First-principles data

Task: estimate the r²SCAN result for anti-Ruddlesden-Popper Ba4Sb2O in I4/mmm (+3% uniaxial strain along [110]).
Answer: energy relative to the unstrained cell 5.684 meV/atom and uniaxial stress, positive in tension 1.700 GPa

Q: What does PET-OMat-S (machine-learned potential) give for monoclinic HfN4Ti2V in No. 10?
A: The formation energy is -1.6 eV per atom.